{"formula": "TiN", "sg": "Fm-3m", "case": "ordered alloy with S on 1 of 8 N sites, neutral Ti8N7S cell of symmetry Fm-3m, in tension along [100], other stresses relaxed", "xc": "r²SCAN", "σ_true (tension, ε = 15%) [GPa]": 29.4, "σ_true (tension, ε = 17.5%) [GPa]": 29.2, "σ_true (tension, ε = 20%) [GPa]": 28.7}
{"formula": "reaction Cu(P(CH3)3)(Cp)* → Cu(Cp)* + P(CH3)3* on Al-terminated θ-CuAl2(001) precovered with 6.0 C2H5 per nm²", "case": "1.83 nm² surface supercell", "xc": "r2SCAN+rVV10//rev-vdW-DF2", "remark": "the same calculation in rev-vdW-DF2 missed its lab check on clean surfaces' barriers; the surface itself rearranges; it may split as it lands; the layer rearranges into a higher form than its reference, and a lower one may exist; the search may have missed a lower arrangement of the layer; getting through the layer probably has a higher barrier", "barrier height from the adsorbed reactant to the transition state [eV]": 1.65}
{"formula": "IrSi", "sg": "Pnma, No. 62", "case": "Zn diffusion via vacancies, Si-site species + V_Si pair, cell setting b < a < c, chemical-potential range cut off by elemental precipitation or spontaneous vacancies, stability against other compounds not imposed", "xc": "RPBE on r2SCAN geometries", "remark": "the same calculation in r2SCAN missed its lab check; diffusion in real samples may be far faster", "activation energy for diffusion including vacancy formation in the iridium-rich limit [eV]": 2.62, "activation energy for diffusion including vacancy formation in the silicon-rich limit [eV]": 3.94}
{"formula": "gold at the Σ3 (110) twist boundary in body-centered cubic molybdenum", "case": "1 solute atom per 0.84 nm²", "xc": "GGA-PBEsol", "remark": "only its sign in r2SCAN was checked against measurements", "Rice-Wang strengthening energy per solute atom (positive = strengthening, negative = embrittling), solute left at its as-cleaved site [eV]": -1.22}
{"formula": "reaction CH3* → CH2* + H* on Si-terminated MnP-type RhSi(011) (axes b < a < c) precovered with 8.8 CH3 per nm²", "case": "1.58 nm² surface supercell", "xc": "optB88-vdW//rev-vdW-DF2", "remark": "the same calculation in rev-vdW-DF2 missed its lab check on clean surfaces' barriers; the layer has a lower arrangement that the search missed; counts from the reactant's rearranged layer; the search may have missed a lower arrangement of the layer", "transition-state destabilization relative to the clean surface, both energies referenced to the gas (positive = less stable) [eV]": 0.78}
{"formula": "zinc-blende GaAs", "case": "Fe interstitial, charge +1, spin 3/2, about C3v symmetry, nucleus: Ga with 4 As at 2.45 to 2.47 Å, 4.75 Å from the atom with the most spin, mean of 3 alike", "xc": "PBEsol on HSE06 geometries", "Voronoi atomic spin population ρ [electrons]": 0.008}
{"formula": "zinc-blende InP", "case": "substitutional Ni on the In site, defect conc. 1E20/cm3, q = -1, 2 unpaired e⁻, excl. free-carrier scattering", "xc": "r2SCAN + T-matrix and Boltzmann transport", "remark": "this method missed its lab check on dopants that give free carriers; the defect's scattering is probably a little low; leaves out scattering by the defect's spin or reorientation", "⟨τph-def⁻¹⟩ at 0.5 THz [ns⁻¹]": 0.49, "⟨τph-def⁻¹⟩ at 1 THz [ns⁻¹]": 26, "⟨τph-def⁻¹⟩ at 1.5 THz [ns⁻¹]": 82, "⟨τph-def⁻¹⟩ at 2 THz [ns⁻¹]": 47, "⟨τph-def⁻¹⟩ at 3 THz [ns⁻¹]": 73}
{"formula": "amorphous InGaZnO4 of low density (5.24 g/cm³)", "case": "Ga atom (neighbours O at 1.83, 1.89, 1.97, 1.99 and 2.02 Å; nearest metal Ga at 2.81 Å; 6.76 Å from the defect) at an O vacancy holding one H (charge 0; as H on metal; the missing O was bonded to 2 Ga and 1 Zn; nearest metals Zn at 1.8 Å, Ga at 2.0 Å, Ga at 2.8 Å, Ga at 3.7 Å and Ga at 4.0 Å)", "xc": "HSE06 on r2SCAN geometries", "remark": "a learned potential made the glass; this form is never the stable one in HSE06", "l = 0 component of the spin population in the atom's PAW augmentation sphere [electrons]": 0.003, "atomic p spin population (PAW sphere) [electrons]": 0.001, "d-projected spin population within the atomic PAW sphere [electrons]": 0.001}
{"formula": "OH-terminated α-cristobalite SiO2(101) with 4.9 OH nm⁻² as single silanols", "case": "reaction O-AlMeCl* + H2O2 → O-AlCl(OMe)* + H2O (oxidant's insertion; following O-H* + AlMe2Cl → O-AlMeCl* + CH4; the grafted Al is bonded to one O and one OH of the surface), 1.63 nm² surface cell", "xc": "transition-state theory on rev-vdW-DF2//r2SCAN+rVV10", "remark": "not checked against measurements; a higher saddle may lie on the way", "log10(kf/s⁻¹) at 300 °C starting from the adsorbed pre-reaction complex": 4.0, "log10(kf/s⁻¹) at 400 °C starting from the adsorbed pre-reaction complex": 5.4}
{"formula": "hydroxylated anatase TiO2(001) at a terminal OH coverage of 4.7 nm⁻²", "case": "O atom (in CH3O3S; bonded to S; accepting an H bond from O) of reacted MeSO3H (split into CH3O3S (on Ti) and H (on O)), adsorbate coverage of 0.78 per nm²", "xc": "PBEsol ΔSCF on r2SCAN+rVV10 geometries", "remark": "its lab check passed, but had no case like this; the real surface's full reconstruction is left out; other products may be lower", "BE(O 1s) relative to E_vac of the surface prior to adsorption (single-line experimental calibration) [eV]": 537.72, "O 1s core-level shift with respect to the substrate line [eV]": 2.03}
{"formula": "w-AlN", "case": "Be-Ge pair (Be_Al–Ge_Al), charge 0, atom: N with 1 Ge at 1.86 Å, 2 Al at 1.90 Å and 1 Be at 1.92 Å, 1.9 Å from the defect", "xc": "PBEsol ΔSCF on r2SCAN geometries", "remark": "such values missed their lab check", "N 1s core-level binding energy shift from the defect-free crystal [eV]": 0.29}
{"formula": "reaction cyclo[CCHCHCHCH]* → CHCHCHCHC* on Al/Cu-terminated η2-CuAl(001) (axes b < c < a)", "xc": "optB88-vdW//rev-vdW-DF2", "remark": "the same calculation in rev-vdW-DF2 missed its lab check", "barrier height from the adsorbed reactant to the transition state [eV]": 2.46}
{"formula": "I-doped SnO2 (P42/mnm, 2.08% of O sites substituted, 1.1×10²¹ cm⁻³)", "case": "neutral dopants repeated periodically, r2SCAN lattice constants of the undoped host, site symmetry m (Cs), SOC neglected", "xc": "HSE06 on r2SCAN geometries", "remark": "not checked against measurements; another form is close in energy, and other methods may prefer it", "calculated mean height above the valence band edge of the impurity band in the forbidden gap [eV]": 0.43, "calculated lower edge of the in-gap impurity band relative to the VBM [eV]": 0.29, "calculated highest energy of the in-gap dopant band relative to the VB edge [eV]": 0.58, "degree of filling of the impurity band in the forbidden gap [%]": 100, "percentage iodine character of the dopant-induced band in the gap [%]": 31, "combined contribution of the sites adjacent to the I dopant to the in-gap defect band [%]": 5}
{"formula": "hydroxylated (-111) facet of m-HfO2 bearing 2.3 terminal and 2.3 bridging OH groups plus 2.3 adsorbed H2O per nm²", "case": "C atom (in C9H21O3Ti; bonded to H, O and 2 C; one of 3 alike) of the adsorbed product of the step O-H* + Ti(OiPr)4 → O-Ti(OiPr)3* + iPrOH, adsorbate coverage of 0.76 per nm²", "xc": "r2SCAN ΔSCF on r2SCAN+rVV10 geometries", "remark": "not checked against measurements; the product may have lower forms", "core-level C 1s binding-energy shift (relative to C bonded to H, O and 2 C in gaseous Ti(OiPr)4) [eV]": -0.70, "initial-state part of the C 1s shift (relative to C bonded to H, O and 2 C in gaseous Ti(OiPr)4) [eV]": 0.30, "final-state (screening) part of the C 1s shift (relative to C bonded to H, O and 2 C in gaseous Ti(OiPr)4) [eV]": -1.00}
{"formula": "unterminated a-Al2O3 slab", "case": "etch step CHF3(g) → CF2 (near the surface, with no covalent bond to it) + F (on 1 Al) + H (on 1 O) (CHF3 breaking its C-F bond), 1.11 nm² supercell", "xc": "r2SCAN+rVV10", "remark": "one patch of a glass that a learned potential made", "ΔZPE for reactant adsorption [eV]": 0.03, "zero-point term in the energy of reaction, referenced to the separated reactants [eV]": -0.07}
{"formula": "Co(0001) (clean surface)", "case": "Cl atom (bonded to 3 Co of the surface; one of 3 alike) of reacted InCl3 (split into In (on Co) and 3 × Cl (on Co)), adsorbate coverage of 1.19 per nm²", "xc": "RPBE ΔSCF on r2SCAN+rVV10 geometries", "remark": "its lab check passed, but had no case like this; other products may be lower", "EB(Cl 2p3/2) (EF = 0, calibrated to one experimental line) [eV]": 198.77}
{"formula": "hexagonal GaN", "case": "Fe-P pair (Fe_Ga–P_N), charge 0, spin 5/2, about C3v symmetry, nucleus: Ga with 4 N at 1.96 to 1.97 Å, 5.54 Å from the atom with the most spin", "xc": "HSE", "remark": "the isotropic part lacks core polarization", "principal value of A(⁶⁹Ga) closest to zero [MHz]": -2.27, "⁶⁹Ga principal hyperfine coupling constant (second largest in magnitude) [MHz]": -2.69, "largest-magnitude principal value of the ⁶⁹Ga hyperfine tensor [MHz]": -2.69}
{"formula": "Co_6/ZnO(10-10) (wurtzite, bare surface)", "case": "putative global minimum, unreacted with the surface", "xc": "r2SCAN+rVV10", "remark": "this method missed its lab check; a larger cell may hold a lower, longer shape; rests on an intact structure that is metastable against reacting with the surface; the flat form isn't level; the reference is hcp Co, though this method puts fcc lower", "excess energy per atom relative to the bulk metal [eV]": 1.54}
{"formula": "thermal ALD of MoSi2 on Si-terminated hexagonal MoSi2(10-11) from MoH2Cp2, then SiH3N(CH3)2", "case": "doses: 10 Pa for 2 s then 100 Pa for 10 s, with 5 s purges", "xc": "a mean-field microkinetic model on RPBE//rev-vdW-DF2 (worse than guessing on published processes)", "remark": "this model missed its lab check; growth from the precursor alone may be false; the model has no sink for the precursor's carbon, so any that stays limits growth; saturation is unsure, as dense layers rebuild the surface; no growth of MoSi2; that may be false, as this functional puts deposition too far uphill", "net Mo gain per ALD cycle at a substrate temperature of 100 °C [atoms/nm²]": 0.00, "net Si gain per ALD cycle at a substrate temperature of 100 °C [atoms/nm²]": 0.00, "net Mo gain per ALD cycle at a substrate temperature of 200 °C [atoms/nm²]": 0.00, "net Si gain per ALD cycle at a substrate temperature of 200 °C [atoms/nm²]": 0.00, "net Mo gain per ALD cycle at a substrate temperature of 300 °C [atoms/nm²]": 0.00, "net Si gain per ALD cycle at a substrate temperature of 300 °C [atoms/nm²]": 0.00}
{"formula": "C", "sg": "Fd-3m, No. 227", "case": "substitutional Co, μ_tot(q = -1) = 2 μB, μ_tot(q = -2) = 3 μB", "xc": "r²SCAN", "remark": "the carrier changes its orbital on the way; such barriers missed their lab check, and real ones can be far lower", "classical electron capture barrier at charge -1 from the configuration coordinate diagram [eV]": 0.00, "Marcus barrier height for electron trapping at the defect with charge -1 [eV]": 0.00}
{"formula": "Zn diffusion along the Σ13 (320)[001] symmetric tilt grain boundary in fcc Cu", "xc": "RPBE", "remark": "the same calculation in r2SCAN missed its lab check", "ΔE_sub of Zn relative to the most stable Zn state there [eV]": 0.00, "energy of the Zn_Cu–V_Cu pair relative to the most stable Zn state there [eV]": 0.18, "ΔE_int for Zn (interstitial or interstitialcy, relative to the most stable Zn state there) [eV]": 0.25}
{"formula": "gaseous CoCl2(NHMe2)", "case": "name: dichloro(dimethylamine)cobalt", "xc": "G0W0@ωB97X-D3(BJ)//ωB97X-D3(BJ)", "remark": "not checked against measurements", "negative of the energy of occupied level 19 relative to vacuum, counted from the highest, degenerate levels grouped [eV]": 14.6, "negative of the energy of occupied level 20 relative to vacuum, counted from the highest, degenerate levels grouped [eV]": 15.1, "negative of the energy of occupied level 21 relative to vacuum, counted from the highest, degenerate levels grouped [eV]": 15.3, "negative of the energy of occupied level 22 relative to vacuum, counted from the highest, degenerate levels grouped [eV]": 16.6, "negative of the energy of occupied level 23 relative to vacuum, counted from the highest, degenerate levels grouped [eV]": 17.2, "negative of the energy of occupied level 24 relative to vacuum, counted from the highest, degenerate levels grouped [eV]": 17.3}
{"formula": "TiN(001)/a-SiO2/TiN(001) (+1.7 O/nm²)", "case": "added O atom (bonded to 5 Ti at 2.12 to 2.29 Å; in the electrode's outer plane) at O on N's site (in the electrode's outer plane) in a stack", "xc": "PBEsol ΔSCF on r2SCAN geometries", "remark": "atoms' shifts narrowly missed their lab check; one small model of the interface; the oxide's binding energies are probably too high", "O 1s core-electron binding energy (CEBE) from the Fermi level, with one-line calibration to experiment [eV]": 530.78}
{"formula": "HfZrO4", "sg": "Pc", "case": "C on O's site next to Y on Zr's site, polar orthorhombic phase, Hf and Zr in alternate (001) planes, charge 0, spin 1/2, on the O site with 2 Hf and 1 Zr at a mean 2.11 Å, about C1 symmetry, nucleus: Hf with 6 O at 2.05 to 2.24 Å and 1 C at 2.17 Å, 2.17 Å from the atom with the most spin", "xc": "DD-PBE0 on HSE06 geometries", "remark": "this charge is never the stable one", "Voronoi atomic spin population ρ [electrons]": -0.007}